Q: What does r2SCAN on r2SCAN+rVV10 geometries give for a surface Zr atom (bonded to 6 O; 1.8 Å below the adsorbate-free surface's top heavy atom) beside reacted XeF2 (split into Xe (with no bond to the surface) and 2 × F (on Zr)) on OH-terminated m-ZrO$_{2}$($\bar{1}$11) (4.5 bridging OH nm⁻²) (coverage 0.75 per nm²) (remark: other products may be lower)?
A: The Zr Bader charge (ground state) is 2.65 e and the Bader charge on Zr in the core-hole state, including the charge of the hole is 2.70 e.